Calculated properties

Pd8Zn2Sb (C2/m) by BEEF-vdW (remark: doubtful: it includes the strain energy of another functional's geometry) → formation energy -0.37 eV per atom
W5VN6 (P3m1) by MACE-MPA-0 (machine-learned potential) → formation energy -0.28 eV per atom
GdPdAl (Pnma, orthorhombic) by HSE → formation energy -0.95 eV per atom
La3Au2Sn4 (C2/m, monoclinic) by r2SCAN+rVV10 → formation energy -0.88 eV per atom
TiNbC (P-3m1, trigonal), P-3m1 configuration, 12% heteroatomic pairs by r2SCAN+rVV10 (remark: doubtful: it includes the strain energy of another functional's geometry) → formation energy -0.68 eV per atom
WSn2S4Se2 (P3m1, trigonal) by r2SCAN+D3(BJ) → formation energy -0.33 eV per atom
TiMoP2 (P63/mmc, hexagonal) by PET-OMat-S (machine-learned potential) → formation energy -0.91 eV per atom
Cu2Cd3Sn (Cmmm, orthorhombic) by PET-OMAD-S (machine-learned potential) → formation energy 0.13 eV per atom